{"compound": "TaN(101̄1) (P6̄2m) grown on Dy₂O₃(110) (Ia3̄)", "method": "r²SCAN+rVV10", "shortest nearest-neighbour distance across the interface [Å]": 1.94, "dipole-induced potential shift at the interface [eV]": 2.15}
{"compound": "ZnS(100) (F4̄3m) grown on SrBi₂Ta₂O₉(100) (Cmc2₁)", "method": "r²SCAN+rVV10", "shortest nearest-neighbour distance across the interface [Å]": 1.97, "dipole-induced potential shift at the interface [eV]": 0.82}
{"compound": "TiN(001) on TaN-ended TaN(11−21) (ε-TaN structure)", "method": "r²SCAN+rVV10", "interfacial work of separation [J/m^2]": 2.59, "W_adh (upper limit 2 × metal surface energy) [J/m^2]": 2.59, "θc [degrees]": 63, "interlayer distance at the interface [Å]": 2.17}
{"compound": "In₀.₈₇₅Al₀.₁₂₅As₀.₈₇₅Sb₀.₁₂₅/GaSb₀.₈₇₅As₀.₁₂₅ heterostructure, (001) orientation, at the in-plane lattice constant of GaAs₀.₁₈₇₅Sb₀.₈₁₂₅", "method": "HSE06+SOC", "conduction band offset Ec(GaAs₀.₁₂₅Sb₀.₈₇₅) − Ec(In₀.₈₇₅Al₀.₁₂₅As₀.₈₇₅Sb₀.₁₂₅) [eV]": 0.654, "valence band offset Ev(In₀.₈₇₅Al₀.₁₂₅As₀.₈₇₅Sb₀.₁₂₅) − Ev(GaAs₀.₁₂₅Sb₀.₈₇₅) [eV]": -0.448, "theoretical bandgap of In₀.₈₇₅Al₀.₁₂₅As₀.₈₇₅Sb₀.₁₂₅ [eV]": 0.388, "theoretical bandgap of GaSb0.875As0.125 [eV]": 0.594}
{"compound": "CaF₂(110) (Fm3̄m) grown on SrRuO₃(100) (Pnma)", "method": "r²SCAN+rVV10", "remark": "this method missed its lab check", "bulk static εr of the film material along the surface normal": 7.05, "electronic contribution to the film material's bulk dielectric constant along the normal": 2.20}
{"compound": "Ga in place of Ge or Si at the interface of Ge on Si(001)", "system": "1.69×10¹⁴ per cm²", "method": "DFT-HSE06", "solute segregation energy ΔE_seg referenced to a bulk-like site in Si [eV]": -0.58, "solute segregation energy ΔE_seg referenced to a bulk-like site in Ge [eV]": 0.11, "partitioning energy (bulk Ge minus bulk Si) [eV]": -0.70}
{"compound": "RbCl(100) (Fm3̄m)/BaO₂(001) (I4/mmm) heterointerface", "method": "r²SCAN+rVV10 with HSE06 band edges", "valence band offset Ev(RbCl) − Ev(BaO₂) [eV]": -1.60, "conduction band offset Ec(RbCl) − Ec(BaO₂) [eV]": 0.83}
{"compound": "MnF₂(101) (P4₂/mnm)/ZrSiO₄(110) (I4₁/amd) heterointerface", "method": "r²SCAN+rVV10 with HSE06 band edges", "valence band offset Ev(MnF₂) − Ev(ZrSiO₄) [eV]": 0.84, "conduction band offset Ec(MnF₂) − Ec(ZrSiO₄) [eV]": -0.83}
{"compound": "Pd(111) (Fm3̄m) grown on Y₃GaO₆(110) (Cmc2₁)", "method": "r²SCAN+rVV10", "shortest nearest-neighbour distance across the interface [Å]": 2.14, "dipole-induced potential shift at the interface [eV]": 1.69}
{"compound": "PtSi(110)/Si(111) contact with In dopant atoms on interfacial Si sites", "system": "2D concentration of 1.3×10¹⁴ atoms per cm²", "method": "DFT-r2SCAN", "remark": "an idealized interface; this method failed its lab check", "energy change on moving the impurity from the main interface site to a substitutional site in the silicon interior [eV]": 2.01, "E(Si site, 6th atomic layer of Si) − E(main interface site) [eV]": 1.92, "energy at the substitutional site in the third Si atomic layer relative to the main interface site [eV]": 1.65, "E(Si site, 1st atomic layer of Si) − E(main interface site) [eV]": 1.01, "impurity energy on the Si sublattice in the first atomic plane of PtSi, referenced to the principal interfacial site [eV]": 0.00, "energy to move the dopant from the main interface site to the Si site in the third atomic layer of PtSi [eV]": 0.72}
{"compound": "silver in tantalum at 400 K", "method": "DFT-r2SCAN", "free energy change per solute atom on segregation from the bulk to grain boundaries [eV]": -0.470, "GB segregation energy at the energetically preferred site [eV]": -0.411, "lattice volume expansion per solute atom [Å3]": -1.302}
{"compound": "P-4m2 AlInAs2(112) [zincblende (110)] on Pnma Na2S5(110)", "method": "r²SCAN+rVV10", "interfacial work of separation [J/m^2]": 0.56, "shortest nearest-neighbour distance across the interface [Å]": 2.20, "dipole-induced potential shift at the interface [eV]": 1.35}